First-principles data

Compound, Symmetry, Case, Method, Result, observed
Sc3Cu4Ge4, Immm, -, r²SCAN, D_calc 6.52 g/cm3; energy above the lowest-energy combination of other phases -39 meV per atom; E_coh 4.54 eV/atom; DOS(EF) 0.20 per eV per atom, -
LuIr₃B₄, P6₃/m, -, r²SCAN, D_calc 14.91 g/cm3; energy above the lowest-energy combination of other phases -7 meV per atom; E_coh 6.91 eV/atom; DOS(EF) 0.10 per eV per atom, -
Rh₅AuZn₄, P4/mmm, -, r²SCAN, D_calc 11.69 g/cm3; energy above the lowest-energy combination of other phases 69 meV per atom; E_coh 3.91 eV/atom; DOS(EF) 0.89 per eV per atom, -
KZr₃Se₄, P-6m2, -, r²SCAN, D_calc 5.83 g/cm3; energy above the lowest-energy combination of other phases 41 meV per atom; E_coh 5.03 eV/atom; DOS(EF) 0.49 per eV per atom, -
Pb₃Sb₄O₁₃, R3m, -, r²SCAN, D_calc 7.59 g/cm3; energy above the lowest-energy combination of other phases 11 meV per atom; E_coh 4.30 eV/atom, -
Ba3(O2)2I2, C2/c, -, r2SCAN+rVV10, D_calc 5.35 g/cm3; energy above the lowest-energy combination of other phases 273 meV per atom; E_coh 4.40 eV/atom, -
KCd₄P₃, R-3m, -, r2SCAN+rVV10, D_calc 5.02 g/cm3; energy above the lowest-energy combination of other phases -32 meV per atom; E_coh 2.40 eV/atom, -
Ca2H2S3, R-3m, -, r²SCAN, D_calc 2.09 g/cm3, -
RbNaCO₃, P6₃/mmc, -, r²SCAN, D_calc 3.36 g/cm3; energy above the lowest-energy combination of other phases 6 meV per atom; E_coh 4.87 eV/atom, -
Ag₇Sb, Pmmn, -, r²SCAN, D_calc 9.90 g/cm3; energy above the lowest-energy combination of other phases 29 meV per atom; E_coh 2.80 eV/atom; DOS(EF) 0.30 per eV per atom, -
η-MgZn₂, -, -, GGA-PBEsol, D_calc 5.41 g/cm3; DOS(EF) 0.24 per eV per atom, "MgZn2 (η', distorted Ni2In (B8_2) type, P21/m): density 4.34 g/cm³ (density from lattice constants, precipitate in Al-Zn-Mg alloy, electron diffraction)"
Rh₃SnSi₂, Cmcm, -, r²SCAN, D_calc 8.51 g/cm3; energy above the lowest-energy combination of other phases 86 meV per atom; E_coh 5.48 eV/atom; DOS(EF) 0.37 per eV per atom, -
CrBe, Pm-3m, non-spin-polarized, GGA-PBE, D_calc 5.15 g/cm3; E_coh 3.68 eV/atom; DOS(EF) 1.33 per eV per atom, -
Ba₂RhIrSb₂, P-4m2, -, r2SCAN+rVV10, D_calc 8.22 g/cm3; E_coh 4.60 eV/atom; DOS(EF) 0.488 per eV per atom, -
U₂Pt₂In, P4/mbm, -, r²SCAN, D_calc 14.41 g/cm3; energy above the lowest-energy combination of other phases -19 meV per atom; E_coh 5.74 eV/atom; DOS(EF) 1.02 per eV per atom, -
YPt₂Si, Pnma, -, r²SCAN, D_calc 12.07 g/cm3; energy above the lowest-energy combination of other phases -3 meV per atom; E_coh 6.28 eV/atom; DOS(EF) 0.37 per eV per atom, -
ScBO₃, C2/c, -, r²SCAN, D_calc 3.64 g/cm3; energy above the lowest-energy combination of other phases 24 meV per atom; E_coh 7.00 eV/atom, "ScBO3 (calcite type, R-3c): density 3.45 g/cm³"
LiClO₂, P4₂/ncm, -, r2SCAN+rVV10, D_calc 2.26 g/cm3; energy above the lowest-energy combination of other phases 252 meV per atom; E_coh 3.00 eV/atom, -
Cs₂Ge₂O₃, I2₁3, -, r²SCAN, D_calc 4.77 g/cm3; energy above the lowest-energy combination of other phases 62 meV per atom; E_coh 4.08 eV/atom, -
Li₄ZnS₃, Imm2, -, r²SCAN, D_calc 2.32 g/cm3; energy above the lowest-energy combination of other phases 22 meV per atom; E_coh 3.44 eV/atom, -
Ca2ScNbO6, R3, -, r²SCAN, D_calc 4.18 g/cm3; energy above the lowest-energy combination of other phases 19 meV per atom; E_coh 6.56 eV/atom, -
Cu₃Si, Pmmn, -, GGA-PBEsol, D_calc 7.87 g/cm3; DOS(EF) 0.26 per eV per atom, -
LuOCl, P4/nmm, -, r²SCAN, D_calc 7.67 g/cm3; energy above the lowest-energy combination of other phases 70 meV per atom; E_coh 6.14 eV/atom, -
MgTl, R-3m, -, r²SCAN, D_calc 7.69 g/cm3; energy above the lowest-energy combination of other phases 25 meV per atom; E_coh 1.92 eV/atom; DOS(EF) 0.37 per eV per atom, -